Computed values

formula & symmetry & case & method & distance between Li and its nearest neighbor P in the 0 charge state [Å] & off-center distance of the Li dopant, charge state 0 [Å] & distance between Li and its nearest neighbor P in the -1 charge state [Å] & off-center distance of the Li dopant, charge state -1 [Å] & distance between Li and its nearest neighbor P in the -2 charge state [Å] & off-center distance of the Li dopant, charge state -2 [Å] \\
\hline
InAlP2 & P-4m2 & Li on In's site & HSE06 hybrid DFT & 2.48 & 0.02 & 2.40 & 0.07 & 2.43 & 0.02 \\